added Ru atom in a-W50Si20N30, relaxed from the largest voids, mean over sites
functional: RPBE on r²SCAN geometries
remark: not checked against measurements; a learned potential made the glass; an estimate, as the glass settled further at some sites
solution energy referenced to bulk Ru: 0.43 eV

the reactant complex of the gas-phase oxidative addition RuH2(PF3)3 + HI → RuH3I(PF3)3, singlet
functional: r²SCAN-D4//ωB97X-D3(BJ)
remark: not checked against measurements
enthalpy relative to the separated reactants at 298 K: -84.1 kJ/mol

(101)-oriented alpha-cristobalite SiO2 with 4.9 Q3 Si-OH surface sites per nm², band of the Si-O stretch of O bonded to Si and W (mixed with the W-O stretch of O bonded to Si and W; one mode per cell) at the reacting site after the step O-SiMe3* + WF6 → O-WF5* + SiMe3F (earlier: SiMe3(NMe2) binds at O-H and loses NMe2 as HNMe2), 1.6 nm² cell
functional: PBEsol
remark: such values missed their lab check in r2SCAN+rVV10; the product may have lower forms
vibrational frequency in the harmonic approximation: 1008 cm-1

atomic H adsorbed on Ru(0001) precovered with 1.3 hfac per nm², 1.59 nm² cell, hfac: hexafluoroacetylacetonate
functional: rev-vdW-DF2
minimum adsorbate–surface H–Ru distance: 1.90 Å

aqueous oxidation of the Si-H bond of SiH2(CH3)-H (a cluster model of hydrogen-rich SiC or SiCO) by H2O2, 3 further explicit waters, etchant at 1 mol/L, one-step oxidation
functional: LC-ωPBE-D3(BJ)/SMD//B3LYP-D4
remark: this method missed its lab check; the change with temperature is unreliable
base-10 logarithm of the per-bond Eyring rate in s⁻¹ at 80 °C and an etchant concentration of 1 mol L⁻¹: -12.4

m-HfO2, aluminum incorporated on the hafnium sublattice paired with a copper interstitial defect, charge +1, spin 1/2, about C1 symmetry, nucleus: O with 1 Cu at 1.95 Å and 3 Hf at 2.14 to 2.23 Å, 1.95 Å from the atom with the most spin
functional: r²SCAN on HSE06 geometries
remark: in a test radical the isotropic part was over 25% off the all-electron value
a_iso(¹⁷O): -42.8 MHz
uniaxial hyperfine constant b of the oxygen-17 nucleus (A∥ = a + 2b): -17.2 MHz

a free-standing (100) film of 6 cation layers cut from polar orthorhombic (Pca21) Hf0.5Zr0.5O2, polar axis c, Hf and Zr in alternate planes, with 1 × (O added as a peroxide) on each face per 26 Å² cell
functional: HSE06 on r²SCAN+rVV10 geometries
remark: not checked against measurements; the bare film is only metastable
adsorption energy per O atom as peroxide, relative to the bare film and O2 (negative if favorable): 0.246 eV
ionization potential change ΔI compared with the bare slab (bulk valence band top to vacuum level, both faces averaged): -0.13 eV

amorphous hydrogenated silicon carbonitride (a-SiCN:H) containing 21 at.% hydrogen (Si46N32C26H28 model), reaction Si-C + H2 → Si-H + H-C of one molecule with one Si-C bond, at one 1.91 Å bond picked as typical, with the attacked Si bonded to 2 N and 2 C, and the leaving C to 1 H and 3 Si at angles of 97°, 112° and 127° to the bond, in the product
functional: r²SCAN+rVV10
remark: the glass is a bond-switching model
attacked-Si Bader charge: 2.87 e
leaving C Bader charge: -1.36 e
Bader charge on the attacking H atom of the molecule: -0.66 e
net atomic charge of the transferred H from Bader analysis: -0.05 e

amorphous Ga-Zn oxide (Ga:Zn = 1:1), O atom (bonded to 2 Ga and 1 Zn; 2.42 Å from the defect) at interstitial H (charge -1; as H on metal; nearest metals Zn at 1.6 Å, Ga at 2.1 Å, Ga at 2.4 Å, Zn at 3.0 Å and Zn at 3.1 Å)
functional: r2SCAN
remark: not checked against measurements; a learned potential made the glass; usually not the lowest form at this charge; without the cell's charged background, about 0.2 eV higher per unit of positive charge; with the core hole its sign may differ
initial-state oxygen 1s core-electron binding energy minus its mean value in the film without defects: -0.23 eV
initial-state chemical shift of the O 1s XPS binding energy from the same atom's defect-free value: -0.40 eV

polar orthorhombic (Pca21) HfO2 with Ba on 3.12% of the cation sites and W on 3.12% of the cation sites, stress-free, one quasi-random Hf30BaWO64 cell
functional: LDA
remark: not checked against measurements
average ion-clamped dielectric constant ε_∞: 5.26

Ga vacancy in the interface region of an Al2O3 overlayer on Ga-terminated GaAs(001), 6.1 Å into the GaAs from interface 1, the upper cation-terminated (001) face of GaAs against Al2O3, at a site bonded to 4 As
functional: TASK
remark: one site in one model; the defect moves or rebonds away from this site; not converged with the cell's size; a broken-symmetry spin state; the same calculation in HSE06 missed its lab check
effective correlation energy U (negative for negative-U behavior), charge state 0: -0.98 eV
effective correlation energy U (negative for negative-U behavior), charge state -1: 0.45 eV

initially unpassivated iridium (111) surface with oxygen adsorbed to an areal density of 1.3 atoms/nm², 0.76 nm² cell
functional: r²SCAN+rVV10
initial mean Bader charge of surface Ir later bonded to 1 added O: -0.07 e
post-modification mean Bader charge of surface Ir bound to 1 added O: 0.20 e
avg. Ir-Ir back bond length, surface before modification, intact bonds, surface Ir with 1 added O: 2.699 Å
⟨d(Ir–Ir)⟩ of the intact back bonds after modification for surface Ir bonded to 1 of the added O atoms: 2.730 Å